Calculated properties

At the r2SCAN meta-GGA level, tetragonal PdHgIn4 [P4/mmm] (remark: without LO-TO splitting) shows a highest phonon wavenumber at q = 0 (without LO–TO splitting) of 158 cm-1.

According to LAK, tetragonal Tl2NbO3F [I4mm] has a cell volume per atom of 18 Å3/atom.

At the vdW-DF-cx level, orthorhombic ReWMo2Se8 [Imm2] shows a DOS within ~0.4 eV of E_F of 0.234 states/eV per atom.

At the r²SCAN+rVV10 level, H4PdO2I2 [Pmna] (at 2.5 GPa) shows a median energy of optical excitations of 2.554 eV.